Computed values

* α-quartz SiO2(0001) surface, slab thickness = 5.5 Å: HSE06@PBE theoretical band gap Eg 5.32 eV; vs lab value: bulk SiO2 (quartz, P3121): band gap 9.0 eV (approximate)